ZrV2Ga2 (I4/mmm)
functional: r²SCAN
Bader volume averaged over Zr sites: 15.4 Å³
Bader volume averaged over V sites: 13.4 Å³
Bader volume averaged over Ga sites: 19.7 Å³

Mg4Ga3 (P63/m)
functional: r²SCAN
C_abs/V of a small sphere in water (400–700 nm): 4.7 μm²/μm³
C_abs/V of a small sphere in water (700–1350 nm): 1.3 μm²/μm³

Ba3Cr2O8 (barium chromate(V)) (No. 5)
functional: HSE
theoretical Eg^dir: 2.32 eV

Ta4Nb4Pd (No. 139)
functional: r²SCAN
G: 64.6 GPa
tensile modulus: 175 GPa
Poisson's ratio: 0.35
density: 12.6 g/cc
inverse volume compressibility: 196 GPa
AU: 0.03

NbOF3 (niobium oxide trifluoride) (No. 136)
functional: r²SCAN+rVV10 shifted to the HSE06 gap
refractive index extrapolated to infinite wavelength: 1.85
electronic dielectric constant: 3.43
refractive index at 589 nm: 1.90
long-wavelength Δn: 0.430
birefringence at 589 nm: 0.493
Abbe coefficient: 26

SrMgAuZn2 (No. 44)
functional: r²SCAN
bare conduction-electron plasma energy Ep: 5.93 eV
minimum unscreened ħω_p over polarizations: 5.59 eV
first (lowest) plasmon energy: 9.87 eV
−ε1/ε2 at 633 nm: 1.9
total solar absorptance of an opaque surface: 25 %
visible light transmission (VLT) through a 10 nm film: 43 %

C6H6CrN4S2 (No. 19)
functional: r²SCAN+rVV10
theoretical bandgap energy: 1.5 eV

Tl2BiSbTe4 (No. 10)
functional: r²SCAN+rVV10
ΔEf: -0.3 eV/atom

Sr2ZnIn3 (No. 25)
functional: r²SCAN
C_abs/V of a small sphere in water (400–700 nm): 27 μm²/μm³
C_abs/V of a small sphere in water (700–1350 nm): 3.6 μm²/μm³

KAgSe (No. 129)
functional: HSE
theoretical bandgap energy: 1.4 eV

C16H12ClNOS (No. 2)
functional: r²SCAN+rVV10
first-neighbor distance r(H–N): 1.03 Å
first-neighbor distance r(C–H): 1.08 Å
first-neighbor distance r(C–O): 1.24 Å
C–C nearest-neighbor distance: 1.34 Å
first-neighbor distance r(C–Cl): 1.75 Å
first-neighbor distance r(C–S): 1.75 Å

C12H12O7 (No. 2)
functional: r²SCAN+rVV10
Bader volume averaged over C sites: 8.0 Å³
Bader volume averaged over H sites: 5.0 Å³
Bader volume averaged over O sites: 15.6 Å³